amorphous SiO₂ with a surface OH concentration of 4.1 × 10¹⁴ cm⁻², etch step (*O)SiF3 + PF5(g) → *OPF4 + SiF4(g) (PF5 breaking the last Si-O back bond; once the site has reacted with 2 HF), Si center with bond distances of 1.56, 1.57 and 1.57 Å to F and 1.60 Å to O before reaction, 1.60 Å bond cleaved, 1.45 nm² simulation cell by r²SCAN+rVV10 (remark: one patch of a glass that a learned potential made; one site of one small amorphous model; the surface is metastable, as it has a lower form; charges from the smooth valence density) -> net Bader charge on the Si atom involved in the reaction at the transition state 3.30 e, net Bader charge on the O atom involved in the reaction at the transition state -1.57 e, net Bader charge on the P atom involved in the reaction at the transition state 3.84 e, net Bader charge on the F atom involved in the reaction at the transition state -0.81 e
gas-phase insertion pathway from WOF₄ + SiH₂ to WO(SiH₂F)F₃ by ωB97X-D3(BJ) -> Hirshfeld atomic charge q(W) in the product 0.81 e, Hirshfeld atomic charge q(Si) in the product 0.32 e
isolated neutral P–Rh atom pair, energy: CM frame, scattering: classical, potential: repulsive part, state: lowest found by scalar-relativistic PBE0 (remark: not checked against measurements) -> momentum-transfer cross section at 100 eV 3.59 Å², momentum-transfer cross section at 300 eV 2.29 Å², momentum-transfer cross section at 1000 eV 1.17 Å², momentum-transfer cross section at 3000 eV 0.567 Å²
bare Ru(0001) surface, phenol adsorbed, 1.01 nm² supercell by transition-state theory on optB88-vdW//r²SCAN+rVV10 (remark: not checked against measurements) -> Arrhenius activation energy for molecular desorption (250 °C) 2.23 eV, log10 k_des (k_des in s⁻¹) for desorption of the intact molecule at 150 °C -8.1, log10 k_des (k_des in s⁻¹) for desorption of the intact molecule at 250 °C -3.0, log10 k_des (k_des in s⁻¹) for desorption of the intact molecule at 350 °C 0.4, log10 k_des (k_des in s⁻¹) for desorption of the intact molecule at 450 °C 2.8
gaseous CuMe2⁺, rearranged, cation of: dimethylcopper by ωB97M-V//ωB97X-D3(BJ) -> ground-state 2S + 1 value 1
Cl-covered Si₀.₅Ge₀.₅(100)(2×1) (two Cl per dimer, one on each atom), recoil ejection of GeCl from the surface, kick along the outward normal to the group GeCl as a whole, which has 1 Ge-Ge and 2 Ge-Si bonds to the surface and whose Ge lies 2.07 Å below the highest atom, 1.22 nm² cell at 0 K by r²SCAN (remark: not checked against measurements) -> frozen-geometry removal energy E_rem of neutral GeCl 5.26 eV
amorphous indium gallium oxide with an atomic In:Ga ratio of 1:2, Ga atom (neighbours O at 1.81, 1.84, 1.86 and 1.91 Å; nearest metal Ga at 2.71 Å; 3.41 Å from the defect) at an O vacancy (charge +2; the missing O was bonded to 1 In and 2 Ga; nearest metals Ga at 2.1 Å, In at 2.1 Å, Ga at 2.2 Å, Ga at 2.6 Å and Ga at 3.4 Å) by LAK on r²SCAN geometries (remark: such values missed their lab check; a learned potential made the glass; includes a lasting rearrangement of the glass) -> ⁷¹Ga quadrupole coupling constant (C_Q) 29.5 MHz, EFG asymmetry parameter η 0.28
O adsorbed on clean W(110), coverage 28.3 nm⁻², removal of one surface atom as WO3(g), 0.85 nm² surface cell by rev-vdW-DF2//r²SCAN+rVV10 (remark: not checked against measurements; a rebuilt layer, which a real surface needn't reach; an upper bound) -> E_rem, lowest value among the sites found, any ligands sourced from the surface 6.73 eV
amorphous HfO₂ film surface carrying 6.7 fluorine atoms per nm², ligand transfer F* + AlH(CH3)2 → H* + AlF(CH3)2, which hands H to a top Hf atom (originally bonded to 5 F and 1 O), 1.19 nm² surface cell by RPBE//r²SCAN+rVV10 (remark: r2SCAN+rVV10 missed its lab check on barriers; a higher saddle may lie on the way; a lower path may exist; one patch of a glass that a learned potential made; the barrier may be largely the molecule's release from another site; the surface is metastable, as it has a lower form) -> intrinsic activation energy (relative to the adsorbed reactant) 1.74 eV, energy of the TS referenced to the separated reactants 0.71 eV, reverse barrier from the adsorbed products 1.15 eV, Ea,overall (largest rise from any state to a later one, incl. desorption) 1.74 eV
amorphous In-Ga-Zn-O (In:Ga:Zn = 2:1:2), O atom (bonded to 2 In and 2 Zn; 2.88 Å from the defect) at an O vacancy holding one H (charge +1; as H on metal; the missing O was bonded to 3 In and 1 Ga; nearest metals Ga at 1.8 Å, In at 2.4 Å, In at 2.5 Å, In at 2.5 Å and Ga at 3.6 Å) by r²SCAN (remark: such values missed their lab check; a learned potential made the glass) -> oxygen-17 quadrupolar coupling C_Q -1.92 MHz, EFG asymmetry parameter η 0.74
gas-phase dissociation SeH(OiPr)⁺ → SeH⁺ + OiPr by ωB97M-V//ωB97X-D3(BJ) (remark: not checked against measurements; the ion is at best metastable) -> dissociation energy at 0 K 3.53 eV
O interstitial in amorphous In-Ga-Zn-O (In:Ga:Zn = 1:1:2), at a site where it rests at charge 0 as a peroxide ion, with O bonded to Zn at 1.96 Å, In at 2.16 Å, and O bonded to Zn at 2.00 Å, Zn at 2.25 Å, Fermi level at the conduction band minimum, against ½O2 by HSE06 (relaxed in HSE06) (remark: a learned potential made the glass; not checked against measurements, and a related check on crystals missed; one site in one model) -> defect formation energy, q = 0 0.88 eV, defect formation energy, q = -1 0.49 eV, defect formation energy, q = -2 -0.82 eV